Calculated properties

Compound	Symmetry	Method	Remark	Formation energy [eV atom⁻¹]	lab value
GdAlO3	R-3c	hybrid DFT (HSE06)	-	-3.39	GdAlO3 (perovskite, Pnma): formation enthalpy -1785 kJ/mol (298 K)
PbHg<sub>4</sub>Te<sub>5</sub>	#44	MACE-MPA-0 (machine-learned potential)	-	-0.18	-
CaIrAs	#187	MS2	doubtful: it includes the strain energy of another functional's geometry	-0.62	-
Ag<sub>2</sub>TiF<sub>6</sub> (silver hexafluorotitanate)	#162	MS2	-	-2.31	-
Zr<sub>3</sub>V<sub>2</sub>CN<sub>4</sub>	#156	PET-OMat-S (machine-learned potential)	-	-1.00	-
ordered AlP<sub>0.25</sub>As<sub>0.5</sub>Sb<sub>0.25</sub>	#160	hybrid DFT (HSE06)	-	-0.52	-
IrPtNi2Si2	P4mm	DFT (LDA)	-	-0.64	-
Ni2AuGa	P4/mmm	OFR2	-	-0.22	-